Formula  Space group  System  Method  Volume [Å³ per atom]
Nb4TiCN4  R3m  at 7.5 GPa  PET-OMat-S (machine-learned potential)  10.6